Simulation summary

compound  symmetry  case  theory  remark  result
Pt2Zn4AlSi  P-6m2  (11-20) surface, 4.2 Å film  DFT (PBEsol)  -  density of states within about 0.2 eV of the Fermi level 0.455 states/eV per atom
La₂NiAg  P2₁/m, No. 11  neutral Laᵢ center, pure-element reservoirs, 32-atom supercell  DFT (r2SCAN)  -  formation energy 1.36 eV
Mg4Pt2InAl  P-6m2  Zn substituting for In, 1 in 4  vdW-DF  doubtful: it includes the strain energy of another functional's geometry  substitution energy -0.50 eV
Ba₃Sr₃AgZn₂  P31m, No. 157  neutral Sr_Ba center, 27-atom host supercell  hybrid DFT (HSE06)  -  density of states within about 0.4 eV of the Fermi level 0.994 states/eV per atom
Ag₉Cu(110) slab  P4/mmm, No. 123  t_film = 8.1 Å  DFT (PBEsol)  -  calculated band gap 0.00 eV
Zr₆AgIn  Pm3̄, No. 200  Ga_In center, 1/4 substitution  DFT (r2SCAN)  -  substitution energy -0.23 eV
PdBr₃  C2/m, No. 12  two-dimensional structure, 2 ML  rVV10  -  work function 6.01 eV
VSiTe  P4/nmm, No. 129  two-dimensional structure, 1 layer thick  HSE06+D3(BJ)  -  work function 4.51 eV
Ta₄TiC₅(010) slab  Immm, No. 71  t_film = 6.6 Å  DFT (r2SCAN)  doubtful  density of states within about 0.2 eV of the Fermi level 0.347 states/eV per atom
LaZn3N3  P63/mmc  neutral La vacancy, 42-atom cell  TASK  doubtful: the moment doesn't fit the electron count, so bands are partly filled on this k-mesh  net spin moment of the cell 2.5 μB; largest spin moment on one atom 0.220 μB
W₂ReMoSn₂  Cmcm, No. 63  -  DFT (r2SCAN)  -  volume 18.4 Å³ per atom
MoVS₄  Cm, No. 8  two-dimensional structure, 1 layer thick  SCAN+rVV10  -  work function 6.15 eV